an In vacancy with added 2 H near the interface of amorphous HfO2 on amorphous In2O3, 0.8 Å into the amorphous In2O3 from interface 1 / DFT-r2SCAN (remark: one site in one model; includes a wider rearrangement of the stack; not checked against measurements) / binding energy, positive = bound, referenced to 2 separate H interstitial atoms 4.9 Å into the amorphous In₂O₃, at E_F = E_V(a-In₂O₃) -0.98 eV